According to ωB97X-D3(BJ), the first-order saddle point on the gas-phase protolysis pathway from GeCl₄ + H₂O₂ to GeCl₃OOH + HCl (on the singlet potential energy surface) has a Ge···Cl separation in the bond undergoing cleavage of 2.63 Å, a MBO(Ge–Cl) for the breaking bond of 0.48, a H···O separation in the bond undergoing cleavage of 1.17 Å, a MBO(H–O) for the breaking bond of 0.49, a bond-forming Ge···O distance of 1.92 Å and a MBO of the forming Ge–O bond of 0.73.

At the ωB97X-D3(BJ) level, the transition state for the gas-phase ligand-exchange reaction SnCl₄ + GeH₄ → SnHCl₃ + GeH₃Cl (on the singlet potential energy surface) shows a bond-forming Ge···Cl distance of 2.52 Å and a MBO of the forming Ge–Cl bond of 0.47.